{"formula": "clean h-La2O3(0001) surface", "case": "band of the symmetric Si-C stretch of CH3 bonded to Si (one mode per cell) at the reacting site after the step SiMe3(NMe2) → SiMe3* + NMe2*, lateral cell size 1.2 nm²", "xc": "DFT-PBEsol", "remark": "such values missed their lab check in r2SCAN+rVV10; the product may have lower forms", "harmonic wavenumber [cm^-1]": 601}